Simulation summary

Task: estimate the r2SCAN+rVV10 result for K2ZnSnTe4 [I-42m].
Answer: formation energy -0.77 eV atom⁻¹

Q: What does r2SCAN+U give for rhombohedral Cd4CrPaO8 [R3m]?
A: The occupation n_5f per Pa atom is 1.4, the protactinium 5f band centre (filled states only, valence band top at zero) is -3.24 eV, the occupation n_2p per O atom is 5.0 and the oxygen 2p band centre (filled states only, valence band top at zero) is -2.78 eV.